First-principles data

Compound	Space group	System	Theory	Remark	Result
WMo(001)	Imma	4.4 Å film	LDA (VWN)	-	calculated band-gap energy 0.00 eV
Al4As3Sb	Cm	neutral Al vacancy (site 4 of 4), under +1.2% of biaxial strain in the (10-10) plane (on the ordered crystal's own axes), 32-atom cell	PBEsol	doubtful	net spin magnetization integrated over the cell 0.082 μ_B; maximum spin magnetic moment on a single atom 0.009 μ_B